At the DFT (r2SCAN) level, MnNi2Al3 intermetallic in P-3m1, No. 164 shows a cell volume per atom of 13 Å³ per atom.
According to r²SCAN+U, Cu2PdO2 (copper palladium oxide) in P2/m, No. 10 has a cell volume per atom of 17 Å³ per atom.